Simulation summary

Calculations on O/Al(1 ML)/Cu/Ni(111) (ε = +1.7%) with PET-MAD (a learned potential) yield an O chemisorption energy at 1/4 ML of -4.93 eV, a differential adsorption energy of oxygen on going from 1/4 to 1/2 monolayer of -4.61 eV, an adsorption energy E<sub>ads</sub> of the O added between 1/2 and 1 ML of -4.32 eV and a perpendicular O vibrational frequency at 1/4 ML of 450 cm⁻¹.
With BEEF-vdW (Quantum ESPRESSO), we obtain for a +1.5%-strained platinum (111) surface with adsorbed O atoms an O chemisorption energy at 1/4 ML of -1.19 eV, a differential adsorption energy of oxygen on going from 1/4 to 1/2 monolayer of -0.719 eV, an adsorption energy E<sub>ads</sub> of the O added between 1/2 and 1 ML of 0.228 eV and a ΔΦ at 1/4 ML of 0.23 eV.
With PET-MAD (a learned potential), we obtain for O/Ru/Rh/Ru(0001) at +1% strain an O chemisorption energy at 1/4 ML of -3.99 eV, a differential adsorption energy of oxygen on going from 1/4 to 1/2 monolayer of -3.52 eV, an adsorption energy E<sub>ads</sub> of the O added between 1/2 and 1 ML of -2.68 eV and a perpendicular O vibrational frequency at 1/4 ML of 516 cm⁻¹.
With PET-MAD (a learned potential), we obtain for O/Hf(1 ML)/Pt/Zr(0001) (ε = +2.2%) an O chemisorption energy at 1/4 ML of -7.58 eV, a differential adsorption energy of oxygen on going from 1/4 to 1/2 monolayer of -7.10 eV, an adsorption energy E<sub>ads</sub> of the O added between 1/2 and 1 ML of -6.78 eV and a perpendicular O vibrational frequency at 1/4 ML of 437 cm⁻¹.
With PET-MAD (a learned potential), we obtain for oxygen on +3%-strained Pt_ML/Ag(111) an O chemisorption energy at 1/4 ML of -3.10 eV, a differential adsorption energy of oxygen on going from 1/4 to 1/2 monolayer of -2.05 eV, an adsorption energy E<sub>ads</sub> of the O added between 1/2 and 1 ML of -0.429 eV and a perpendicular O vibrational frequency at 1/4 ML of 295 cm⁻¹.
With PET-MAD (a learned potential), we obtain for O/Ag(1 ML)/Pt/Au(111) (ε = -2%) an O chemisorption energy at 1/4 ML of -1.29 eV, a differential adsorption energy of oxygen on going from 1/4 to 1/2 monolayer of -0.141 eV, an adsorption energy E<sub>ads</sub> of the O added between 1/2 and 1 ML of 1.04 eV and a perpendicular O vibrational frequency at 1/4 ML of 407 cm⁻¹.
With PET-MAD (a learned potential), we obtain for oxygen on a monolayer of Pt on Os on Ru(0001) at +6% strain an O chemisorption energy at 1/4 ML of -1.95 eV, a differential adsorption energy of oxygen on going from 1/4 to 1/2 monolayer of -1.45 eV, an adsorption energy E<sub>ads</sub> of the O added between 1/2 and 1 ML of -0.516 eV and a perpendicular O vibrational frequency at 1/4 ML of 378 cm⁻¹.
With r2SCAN (VASP, four layers), we obtain for a +2.7%-strained nickel (111) surface with adsorbed O atoms an O chemisorption energy at 1/4 ML of -2.73 eV, a differential adsorption energy of oxygen on going from 1/4 to 1/2 monolayer of -1.87 eV and an adsorption energy E<sub>ads</sub> of the O added between 1/2 and 1 ML of -0.387 eV.
Calculations on oxygen on two atomic layers of platinum supported on the (0001) face of rhenium with r2SCAN (VASP, four layers) yield an O chemisorption energy at 1/4 ML of -0.855 eV, a differential adsorption energy of oxygen on going from 1/4 to 1/2 monolayer of -0.284 eV, a ΔΦ at 1/4 ML of -0.03 eV and a perpendicular O vibrational frequency at 1/4 ML of 490 cm⁻¹.
With the mean of r2SCAN and BEEF-vdW, we obtain for a +1%-strained rhenium (0001) surface with adsorbed O atoms an O chemisorption energy at 1/4 ML of -3.63 eV, a differential adsorption energy of oxygen on going from 1/4 to 1/2 monolayer of -3.49 eV, a ΔΦ at 1/4 ML of 0.11 eV, a perpendicular O vibrational frequency at 1/4 ML of 529 cm⁻¹ and an energy change on swapping the surface and subsurface layers under oxygen of 0.00 eV/atom.
With BEEF-vdW (VASP), we obtain for an oxygen adlayer on Co(0001) an O chemisorption energy at 1/4 ML of -2.58 eV, a differential adsorption energy of oxygen on going from 1/4 to 1/2 monolayer of -1.56 eV, a ΔΦ at 1/4 ML of 0.69 eV and a perpendicular O vibrational frequency at 1/4 ML of 494 cm⁻¹.
With r2SCAN (VASP, free layers: 2, k points: 12, layers: 4), we obtain for O/Ru/Pd/Ru(0001) at +5% strain an O chemisorption energy at 1/4 ML of -3.84 eV and a perpendicular O vibrational frequency at 1/4 ML of 418 cm⁻¹.
Calculations on a +2%-strained palladium (111) surface with adsorbed O atoms with PET-MAD (a learned potential) yield an O chemisorption energy at 1/4 ML of -2.35 eV, a differential adsorption energy of oxygen on going from 1/4 to 1/2 monolayer of -1.75 eV, an adsorption energy E<sub>ads</sub> of the O added between 1/2 and 1 ML of -0.423 eV and a perpendicular O vibrational frequency at 1/4 ML of 442 cm⁻¹.
With PET-MAD (a learned potential), we obtain for a +8%-strained iridium (111) surface with adsorbed O atoms an O chemisorption energy at 1/4 ML of -3.75 eV, a differential adsorption energy of oxygen on going from 1/4 to 1/2 monolayer of -2.72 eV, an adsorption energy E<sub>ads</sub> of the O added between 1/2 and 1 ML of -1.78 eV and a perpendicular O vibrational frequency at 1/4 ML of 380 cm⁻¹.
With r2SCAN (our DFT code), we obtain for oxygen adsorbed on a single atomic layer of palladium on iridium (111) an O chemisorption energy at 1/4 ML of -1.08 eV, a ΔΦ at 1/4 ML of 0.89 eV and a perpendicular O vibrational frequency at 1/4 ML of 468 cm⁻¹.
With r2SCAN (our DFT code), we obtain for oxygen on W(110) an O chemisorption energy at 1/4 ML of -4.42 eV, a differential adsorption energy of oxygen on going from 1/4 to 1/2 monolayer of -4.31 eV, an adsorption energy E<sub>ads</sub> of the O added between 1/2 and 1 ML of -3.76 eV, a ΔΦ at 1/4 ML of -0.01 eV and a perpendicular O vibrational frequency at 1/4 ML of 522 cm⁻¹.
With BEEF-vdW (Quantum ESPRESSO, free layers: 2, layers: 4), we obtain for an oxygen adlayer on Sc(0001) an O chemisorption energy at 1/4 ML of -6.32 eV, a differential adsorption energy of oxygen on going from 1/4 to 1/2 monolayer of -6.31 eV, a ΔΦ at 1/4 ML of 0.14 eV and a perpendicular O vibrational frequency at 1/4 ML of 286 cm⁻¹.
Calculations on an oxygen adlayer on Ru(0001) with the mean of r2SCAN and BEEF-vdW yield an O chemisorption energy at 1/4 ML of -2.86 eV, a differential adsorption energy of oxygen on going from 1/4 to 1/2 monolayer of -2.26 eV, an adsorption energy E<sub>ads</sub> of the O added between 1/2 and 1 ML of -1.68 eV, a ΔΦ at 1/4 ML of 0.25 eV, a perpendicular O vibrational frequency at 1/4 ML of 481 cm⁻¹ and an energy change on swapping the surface and subsurface layers under oxygen of 0.00 eV/atom.
Calculations on oxygen on +1.5%-strained Tc_ML/Ni(111) with PET-MAD (a learned potential) (remark: a layer is far from its own lattice) yield an O chemisorption energy at 1/4 ML of -3.83 eV, a differential adsorption energy of oxygen on going from 1/4 to 1/2 monolayer of -3.73 eV, an adsorption energy E<sub>ads</sub> of the O added between 1/2 and 1 ML of -2.67 eV and a perpendicular O vibrational frequency at 1/4 ML of 580 cm⁻¹.
Calculations on O/Nb/Cu/Nb(110) at +1.7% strain with PET-MAD (a learned potential) yield an O chemisorption energy at 1/4 ML of -6.73 eV, a differential adsorption energy of oxygen on going from 1/4 to 1/2 monolayer of -5.76 eV, an adsorption energy E<sub>ads</sub> of the O added between 1/2 and 1 ML of -5.16 eV and a perpendicular O vibrational frequency at 1/4 ML of 474 cm⁻¹.
Calculations on oxygen on a monolayer of Pt on Pd(111) with r2SCAN (VASP, four layers) yield an O chemisorption energy at 1/4 ML of -1.25 eV, a differential adsorption energy of oxygen on going from 1/4 to 1/2 monolayer of -0.495 eV, an adsorption energy E<sub>ads</sub> of the O added between 1/2 and 1 ML of 0.711 eV, a ΔΦ at 1/4 ML of 0.08 eV and a perpendicular O vibrational frequency at 1/4 ML of 487 cm⁻¹.
Calculations on oxygen on a monolayer of Os on Pt(111) at +8.3% strain with the mean of r2SCAN and BEEF-vdW yield an O chemisorption energy at 1/4 ML of -4.10 eV, a differential adsorption energy of oxygen on going from 1/4 to 1/2 monolayer of -3.09 eV, an adsorption energy E<sub>ads</sub> of the O added between 1/2 and 1 ML of -1.42 eV, a perpendicular O vibrational frequency at 1/4 ML of 356 cm⁻¹ and an energy change on swapping the surface and subsurface layers under oxygen of 0.28 eV/atom.
Calculations on atomic oxygen on an Al monolayer on Ir/Al(111) with the mean of r2SCAN and BEEF-vdW yield an O chemisorption energy at 1/4 ML of -4.64 eV, a differential adsorption energy of oxygen on going from 1/4 to 1/2 monolayer of -4.67 eV, an adsorption energy E<sub>ads</sub> of the O added between 1/2 and 1 ML of -5.31 eV, a ΔΦ at 1/4 ML of 0.20 eV, a perpendicular O vibrational frequency at 1/4 ML of 451 cm⁻¹ and an energy change on swapping the surface and subsurface layers under oxygen of 2.4 eV/atom.
With the mean of r2SCAN and BEEF-vdW, we obtain for oxygen on +2.4%-strained Tc_ML/Pt(111) an O chemisorption energy at 1/4 ML of -4.02 eV, a differential adsorption energy of oxygen on going from 1/4 to 1/2 monolayer of -3.51 eV, an adsorption energy E<sub>ads</sub> of the O added between 1/2 and 1 ML of -3.08 eV, a ΔΦ at 1/4 ML of -0.10 eV, a perpendicular O vibrational frequency at 1/4 ML of 437 cm⁻¹ and an energy change on swapping the surface and subsurface layers under oxygen of 0.58 eV/atom.